First-principles data

## tetragonal BaSn₂As₂ [P4₂mc]
r2SCAN+rVV10 results
calculated band gap: 0.72 eV

## trigonal TaOsC [P3]
PBEsol results
calculated band gap: 0.00 eV